Hf$_4$MoC$_3$N$_2$ (space group R$\bar{3}$m) by r2SCAN → unscreened Drude plasma energy 3.92 eV, minimum unscreened plasma energy over polarizations 1.90 eV, lowest volume plasmon energy E$_p$ 22.87 eV, plasmonic quality factor −ε$_1$/ε$_2$ at 633 nm 0.68, solar absorptance of an opaque sample 43 %, light transmittance τ$_v$ of a 10 nm layer 49 %